Calculated properties

r2SCAN+rVV10 run on β-Si₃N₄(0001) slab with surface densities of 6.0 nm⁻² for Cl and 6.0 nm⁻² for NH, reaction Cl* + HfCp(NMe2)3 → NMe2* + Hf(C5H5)Cl(NMe2)2 (HfCp(NMe2)3 = (cyclopentadienyl)tris(dimethylamido)hafnium), 1.50 nm² cell finished: newly formed N-Si bond length in the product = 1.71 Å